Simulation summary

Q: What does r2SCAN+rVV10 give for Pm-3n Nb3Te(100) on I4/mcm Ba3TiS5(001) (remark: this method failed a lab check: work of separation)?
A: The ideal work of separation is 1.14 J/m^2.

Q: What does r2SCAN+rVV10 give for the Fm3̄m Pt (110)/Pcca BiGaO₃ (001) interface, lattice match 2 (remark: this method failed a lab check: work of separation)?
A: The ideal work of separation is 1.34 J/m^2.

Task: estimate the r2SCAN+rVV10 result for the Im3̄m Nb (110)/Pm3̄m SmRh (110) interface.
Answer: ideal work of separation 3.16 J/m^2, minimum interfacial distance 2.51 angstrom and contact potential difference Φ(Nb) − Φ(SmRh) 1.18 eV

Task: estimate the r2SCAN+rVV10 result for F-43m SiC(110) on P42/mnm SnO2(110).
Answer: ideal work of separation 2.16 J/m^2, minimum interfacial distance 1.43 angstrom and interface dipole potential step ΔV -0.800 eV

Q: What does r2SCAN+rVV10 give for the P6₃/mcm Zr₅Al₃C (101̄0)/Fd3̄m ZnGa₂O₄ (110) interface (remark: this method failed a lab check: work of separation)?
A: The ideal work of separation is 2.86 J/m^2.

Q: What does r2SCAN+rVV10 give for the P4₂/mnm MoO₂ (100)/F4̄3m AgI (110) interface (remark: this method failed a lab check: work of separation)?
A: The ideal work of separation is 0.142 J/m^2.

Q: What does r2SCAN+rVV10 give for the P6₃/mmc C (0001)/Fm3̄m TiN (100) interface?
A: The ideal work of separation is 0.592 J/m^2, the minimum interfacial distance is 3.34 angstrom and the contact potential difference Φ(C) − Φ(TiN) is 1.56 eV.

Task: estimate the r2SCAN+rVV10 result for Pnma SrNbO3(010) on Fm-3m Au(110), fit 4.
Answer: ideal work of separation 1.90 J/m^2, minimum interfacial distance 2.81 angstrom and contact potential difference Φ(SrNbO₃) − Φ(Au) -2.60 eV

Q: What does r2SCAN+rVV10 give for the F4̄3m CuI (110)/I4̄2d CuInSe₂ (110) interface?
A: The ideal work of separation is 0.730 J/m^2, the minimum interfacial distance is 2.33 angstrom and the interface dipole potential step ΔV is -0.155 eV.

Q: What does r2SCAN+rVV10 give for the Im3̄m Ta (110)/I4̄ ZnAl₂Se₄ (100) interface (remark: this method failed a lab check: work of separation)?
A: The ideal work of separation is 1.99 J/m^2.

Q: What does r2SCAN+rVV10 give for the Pm3̄m Rb₃AuO (110)/I4mm BaSrTi₂O₆ (100) [perovskite (110)] interface?
A: The ideal work of separation is 0.420 J/m^2, the minimum interfacial distance is 2.84 angstrom and the interface dipole potential step ΔV is -2.34 eV.

Q: What does r2SCAN+rVV10 give for the Cmcm YSi (001)/P6₃/mmc Ru (101̄0) interface?
A: The ideal work of separation is 3.65 J/m^2, the minimum interfacial distance is 2.38 angstrom and the contact potential difference Φ(YSi) − Φ(Ru) is -1.61 eV.

Task: estimate the r2SCAN+rVV10 result for the F4̄3m GaAs (110)/F4̄3m InP (110) interface.
Answer: ideal work of separation 1.69 J/m^2, minimum interfacial distance 2.37 angstrom and interface dipole potential step ΔV 0.0699 eV

Task: estimate the r2SCAN+rVV10 result for P4/mmm MnPt(110) on I4/mmm VNi3(101).
Answer: ideal work of separation 4.48 J/m^2, minimum interfacial distance 2.27 angstrom and contact potential difference Φ(MnPt) − Φ(VNi₃) -0.123 eV

Task: estimate the r2SCAN+rVV10 result for the I4/mmm NbGa₃ (001)/P4̄2₁m BaTe₃ (001) interface (remark: this method failed a lab check: work of separation).
Answer: ideal work of separation 1.35 J/m^2

Q: What does r2SCAN+rVV10 give for the I4/mcm BaTe₂ (101)/P4/nmm Ba₂OTe (001) interface?
A: The ideal work of separation is 0.451 J/m^2, the minimum interfacial distance is 2.82 angstrom and the interface dipole potential step ΔV is 1.05 eV.

Q: What does r2SCAN+rVV10 give for the Pm3̄m CoAl (111)/Fm3̄m Cu (111) interface, lattice match 3?
A: The ideal work of separation is 3.58 J/m^2, the minimum interfacial distance is 2.29 angstrom and the contact potential difference Φ(CoAl) − Φ(Cu) is -0.456 eV.

Q: What does r2SCAN+rVV10 give for the Fm3̄m Al (100)/P3̄1c Ti₃O (0001) interface, lattice match 2?
A: The ideal work of separation is 3.68 J/m^2, the minimum interfacial distance is 2.60 angstrom and the contact potential difference Φ(Al) − Φ(Ti₃O) is -0.433 eV.

Task: estimate the r2SCAN+rVV10 result for I4/mmm Sr2TiO4(001) on F-43m BN(100).
Answer: ideal work of separation 2.00 J/m^2, minimum interfacial distance 1.39 angstrom and interface dipole potential step ΔV -3.32 eV

Task: estimate the r2SCAN+rVV10 result for Fm-3m Cu(111) on Fm-3m Au(111).
Answer: ideal work of separation 2.87 J/m^2, minimum interfacial distance 2.50 angstrom and contact potential difference Φ(Cu) − Φ(Au) -0.348 eV

Task: estimate the r2SCAN+rVV10 result for the Cmcm HfSi₂ (021)/Im3̄m V (100) interface.
Answer: ideal work of separation 4.05 J/m^2, minimum interfacial distance 2.34 angstrom and contact potential difference Φ(HfSi₂) − Φ(V) 1.06 eV

Q: What does r2SCAN+rVV10 give for the R3̄m RbErS₂ (0001)/F4̄3m GaAs (111)A interface, lattice match 2?
A: The ideal work of separation is 0.286 J/m^2, the minimum interfacial distance is 3.61 angstrom and the interface dipole potential step ΔV is -1.67 eV.

Q: What does r2SCAN+rVV10 give for the Fm3̄m Ag (111)/P6/mmm NbB₂ (101̄1) interface?
A: The ideal work of separation is 2.04 J/m^2, the minimum interfacial distance is 2.29 angstrom and the contact potential difference Φ(Ag) − Φ(NbB₂) is 0.0502 eV.

Task: estimate the r2SCAN+rVV10 result for the P6₃/mmc Hf₃Al₃C₅ (0001)/Pm3̄n V₃Si (111) interface.
Answer: ideal work of separation 3.95 J/m^2, minimum interfacial distance 2.33 angstrom and contact potential difference Φ(Hf₃Al₃C₅) − Φ(V₃Si) -0.584 eV